{"compound": "LaYPd4Al2", "space_group": "P-6m2", "method": "DFT (r2SCAN)", "E_form [eV/atom]": -0.93}
{"compound": "PbLi2Cs2Br6", "space_group": "C2/m, no. 12", "method": "r²SCAN+rVV10", "DOS-weighted average of E − E_VBM over occupied Br 4p states [eV]": -1.40}
{"compound": "Pu3Br3Cl4", "space_group": "I-43d", "method": "r²SCAN+U", "Pu spin moment magnitude (with SOC) [Bohr magnetons]": 5.16, "net spin magnetisation including spin-orbit coupling [μB per formula unit]": 16.60}
{"compound": "Sn2Ba5As6", "space_group": "Pbam, no. 55", "method": "r²SCAN+rVV10", "ΔE_hull [meV per atom]": 0.0, "E_coh per atom [eV/atom]": 3.92, "density [g/cm3]": 5.39, "formation enthalpy with spin-orbit coupling [eV/atom]": -1.120}